First-principles data

When trigonal MnLaSbO6 (P312) (ε_biax = +2% in the (0001) plane) is calculated with rVV10+U, the average volume per atom is 13.9 Å³ per atom.
We ran r2SCAN on CoPd3Pt3 (R3m) and found that its magnetic moment per atom is 0.54 μB/atom.